Simulation summary

compound & case & method & remark & desorption energy of the gas-phase product [eV] \\
\hline
α-cristobalite SiO2(101) with 4.9 NH2 per nm² & etch step (*O)3Si(NH2) + HF(g) + NH3(g) → (*O)2SiF(NH2) + *OH + NH3(g) (HF breaking the Si-O back bond, with NH3 as the proton's relay), cell area 1.63 nm² & HSE06-D3(BJ)//r2SCAN+rVV10 with a ωB97M-V cluster correction & not checked against measurements; a better way to the gas may need less; the surface is metastable, as it has a lower form & 0.35 \\